B2 Co2 N3 Nd3 (I4/mmm) was studied in r²SCAN, where its electrical resistivity due to phonon scattering at room temperature in the direction of highest conductivity, calculated with r²SCAN equals 37.92 uOhm cm. Within r²SCAN, the (010) surface of InAlSeS2 (Cmc21) is found to have a specific surface energy of 0.03 J m⁻². delafossite copper gallium oxide was studied in r²SCAN, where its MFP below which phonons contribute 50% of κ_lat at room temperature (r²SCAN, BTE) equals 120.3 nm and its relative weight of four-phonon processes in the scattering of heat-conducting phonons at room temperature (r2SCAN Boltzmann transport) equals 15.1 %. Mg2IrIn (P63/mmc) was studied in r²SCAN, where its average volume per atom equals 19.2 Å^3/atom. Within the Boltzmann equation for a metal (on r2SCAN's electron-phonon coupling, with PBEsol's spin-orbit correction), rock-salt yttrium antimonide (Fm-3m) is found to have a r2SCAN electron mean free path at room temperature, including any spin-orbit correction of 30.4 nm, a ρph(300 K) from r2SCAN with any SOC correction of 26.34 uOhm cm, a Drude relaxation time at room temperature of 44.2 fs, a r2SCAN electrical resistivity anisotropy ratio (max/min, including any SOC correction) of 1.00 and a minimum over directions of the phonon-limited resistivity ρ at room temperature (r2SCAN, with SOC correction if any) of 26.34 uOhm cm. Within Meep, on r2SCAN with the gap of HSE06, antifluorite dipotassium oxide is found to have a 193 nm extinction ratio as a wire-grid polarizer of 0.1 dB and a wire-grid polarizer transmittance at 193 nm of 96 %. Within r²SCAN, CdAlSbSe (R3m) is found to have a BTE-calculated LTC along the a axis at room temperature using r2SCAN of 9.24 W/(m K), a phonon thermal conductivity along b at room temperature from r²SCAN Boltzmann transport calculations of 9.24 W/(m K), a r2SCAN BTE lattice thermal conductivity along c at room temperature of 7.64 W/(m K), a MFP below which phonons contribute 50% of κ_lat at room temperature (r²SCAN, BTE) of 75.7 nm, a mean κ_lat at room temperature with no phonon–isotope scattering (r2SCAN phonon BTE) of 8.89 W/(m K) and a relative weight of four-phonon processes in the scattering of heat-conducting phonons at room temperature (r2SCAN Boltzmann transport) of 17.5 %. Within r²SCAN, Sc4CoPt (I422) is found to have a formation energy of -0.55 eV per atom. C1 Lu2 (R-3m) was studied in the Boltzmann equation for a metal (r2SCAN, scaled by Ziman's formula, with PBEsol's spin-orbit correction), where its ρph(77 K) from Ziman's formula (r2SCAN, with any SOC correction) equals 8.82 uOhm cm. C2 Ni1 Ti4 (Cmcm) was studied in r²SCAN, where its second-highest principal plasma energy divided by the highest equals 0.51, its integrated solar absorptance A_sol of an optically flat surface equals 46 %, its luminous transmittance in daylight (10 nm film) equals 29 %, its plasmonic quality factor −ε1/ε2 at 633 nm equals 0.00, its R(633 nm) equals 45 % and its reflectance contrast between polarisations at 633 nm equals 1 points. zinc-blende aluminum arsenide was studied in PBEsol, with HSE06's band energies, where its μ_amb equals 296 cm²/(V s). Within HSE, cesium tetratitanate (Cs2Ti4O9) (C2/m) is found to have a calculated Eg (direct) of 4.85 eV. Within anisotropic Eliashberg theory in r2SCAN, Ge2 Pt7 Y1 (I4/mmm) is found to have a superconducting transition temperature from anisotropic Eliashberg theory with the r2SCAN functional of 0.0 K. B1 Fe1 Ni2 (Pnma) was studied in r2SCAN+DMFT at 600 K with a fixed double counting, paramagnetic, with an assumed rate for phonons, where its DMFT resistivity at 600 K equals 119 uOhm cm and its DMFT Seebeck coefficient at 600 K equals -4.4 μV K⁻¹. Within r²SCAN, Ba2 O8 Pb3 (C2/m) is found to have a shear modulus of elasticity of 28 GPa and an elastic modulus of 75 GPa. Ag2 Ba1 Ge1 S4 (I222) was studied in r2SCAN+rVV10, where its bulk modulus B equals 48 GPa. Within Meep, on r2SCAN+rVV10, Bi3 La4 Te1 (I4/mmm) is found to have a 193 nm extinction ratio as a wire-grid polarizer of 16.8 dB and a wire-grid polarizer transmittance at 193 nm of 30 %. Within r²SCAN, Mg2SnGeP4 (I-4) is found to have a BTE-calculated LTC along the a axis at room temperature using r2SCAN of 17.55 W/(m K), a phonon thermal conductivity along b at room temperature from r²SCAN Boltzmann transport calculations of 17.55 W/(m K), a r2SCAN BTE lattice thermal conductivity along c at room temperature of 19.20 W/(m K), a MFP below which phonons contribute 50% of κ_lat at room temperature (r²SCAN, BTE) of 210.3 nm, a mean κ_lat at room temperature with no phonon–isotope scattering (r2SCAN phonon BTE) of 19.13 W/(m K) and a relative weight of four-phonon processes in the scattering of heat-conducting phonons at room temperature (r2SCAN Boltzmann transport) of 6.4 %. Within r²SCAN, Co2 Ge3 Y3 (Cmcm) is found to have an average volume per atom of 19.1 Å^3/atom. corundum-type indium(III) oxide (R-3c) (wavelength: 320) was studied in HSE, where its index of refraction at λ = 320 nm (HSE06) equals 2.19 and its birefringence at 320 nm from the HSE06 band structure equals 0.081. Ir1 Mn1 O4 (I41md) (temperature: 300, mass of: Ir, mass: 55.0) was studied in Boltzmann equation in r2SCAN, with Ir's mass set to 55, where its mean relative phonon linewidth at room temperature (BTE, r2SCAN, one element's mass changed) equals 0.50 %, its wave-like tunneling fraction of the lattice thermal conductivity at room temperature from the Boltzmann transport equation in r2SCAN with the mass of one element altered equals 1.00 %, its Γ_4ph/Γ_total of heat-carrying phonons at room temperature (r2SCAN, BTE, mass of one element changed) equals 2.0 % and its Λ50 at room temperature (phonon BTE, r2SCAN, mass of one element changed) equals 113.8 nm. The (111) facet of B2 Cr2 Si1 (Cmmm) (no spin) was studied in r²SCAN, where its vacuum work function equals 4.78 eV. SrNdAlO4 (I4mm) was studied in r²SCAN, where its average volume per atom equals 12.3 Å^3/atom. Cr1 O7 P2 (P-1) was studied in r2SCAN+U, where its density equals 2.83 g/cc and its formation energy ΔEcp relative to the most competing phases equals 28 meV atom⁻¹. The (102) facet of silver sulphide (Ag2S) (Cmcm) was studied in r2SCAN+rVV10, where its specific surface energy equals 0.51 J m⁻². Y3Cu2In3 (P-62m) was studied in r2SCAN+rVV10, where its second-highest principal plasma energy divided by the highest equals 0.57, its integrated solar absorptance A_sol of an optically flat surface equals 41 %, its luminous transmittance in daylight (10 nm film) equals 31 %, its plasmonic quality factor −ε1/ε2 at 633 nm equals 0.40, its R(633 nm) equals 61 % and its reflectance contrast between polarisations at 633 nm equals 2 points. Within r²SCAN, Hf2 Sb1 Zr1 (P42/mmc) is found to have a calculated electronic band gap of 0.00 eV. As1 Cu1 Ga2 Se2 (I-4m2) was studied in r²SCAN, where its max. principal κL (300 K, BTE, r2SCAN) equals 10.72 W/(m K). Bi3 La4 Se1 (P2/c) was studied in r²SCAN, where its lowest of the three principal plasma energies equals 2.85 eV, its second-highest principal plasma energy divided by the highest equals 0.95, its integrated solar absorptance A_sol of an optically flat surface equals 63 %, its luminous transmittance in daylight (10 nm film) equals 40 %, its plasmonic quality factor −ε1/ε2 at 633 nm equals 0.00 and its R(633 nm) equals 36 %. ZnSnF4 (Cmc21) was studied in r2SCANh, where its formation energy equals -2.51 eV per atom. The (10-1) facet of In2 Mg3 Se6 (C2/m) was studied in r²SCAN, where its IP equals 5.76 eV. Within r2SCAN, from the optical spectrum, cubic perovskite BaVO3 is found to have a Drude plasma frequency of 3.10 eV.